DFT results

Calculations on the gas-phase dissociative electron attachment e⁻ + Mo(PMe3) → Mo⁻ + PMe3 with r2SCAN-D4//ωB97X-D3(BJ) (remark: not checked against measurements; a ground state's spin is unsure) yield a thermochemical onset at 0 K of 0.13 eV.